compound & space group & method & density ρ [g cm⁻³] & cohesive energy (E_coh) [eV per atom] & density of states at the Fermi level [per eV per atom] \\
\hline
BaZr3N4 & R-3m, no. 166 & r²SCAN & 6.99 & 6.46 & 0.274 \\